Simulation summary

MgSn3Se3Te (Pmm2)
functional: GGA-PBEsol
reflectance (589 nm): 58.74 %
refractive index n (λ = 589 nm): 4.321
extinction coefficient k at 589 nm: 3.685
refractive index n (λ = 193 nm): 1.474
extinction coefficient k at 193 nm: 1.932

InNi2Ti2 (P4/mbm)
functional: GGA-PBEsol
reflectance (589 nm): 56.46 %
refractive index n (λ = 589 nm): 3.308
extinction coefficient k at 589 nm: 3.440
refractive index n (λ = 193 nm): 1.373
extinction coefficient k at 193 nm: 2.208

Ga4SbBi3 (P-43m)
functional: TASK
reflectance (589 nm): 40.60 %
extinction coefficient k at 589 nm: 1.859
refractive index n (λ = 193 nm): 0.952
extinction coefficient k at 193 nm: 2.388

Al8Ni2PtIrRu4 (Fmm2)
functional: GGA-PBEsol
reflectance (589 nm): 50.75 %
refractive index n (λ = 589 nm): 2.776
extinction coefficient k at 589 nm: 2.879
refractive index n (λ = 193 nm): 2.409
extinction coefficient k at 193 nm: 1.726

AlMnBi2O6 (P4/mmm)
functional: GGA-PBEsol
reflectance (589 nm): 24.29 %
refractive index n (λ = 589 nm): 2.911
extinction coefficient k at 589 nm: 0.288
refractive index n (λ = 193 nm): 1.995
extinction coefficient k at 193 nm: 2.399

Bi2Ir2O7 (Fd-3m)
functional: r²SCAN
reflectance (589 nm): 10.76 %
refractive index n (λ = 589 nm): 1.890
extinction coefficient k at 589 nm: 0.345
refractive index n (λ = 193 nm): 1.777
extinction coefficient k at 193 nm: 1.923

PbRh2Cr (I4/mmm), (001) in-plane biaxial strain of +2%
functional: GGA-PBEsol
reflectance (589 nm): 62.56 %
refractive index n (λ = 589 nm): 3.354
extinction coefficient k at 589 nm: 4.108
refractive index n (λ = 193 nm): 1.646
extinction coefficient k at 193 nm: 1.944

cubic perovskite BiBaO3
functional: GGA-PBEsol
reflectance (589 nm): 7.092 %
refractive index n (λ = 589 nm): 1.697
extinction coefficient k at 589 nm: 0.180
refractive index n (λ = 193 nm): 2.297
extinction coefficient k at 193 nm: 1.377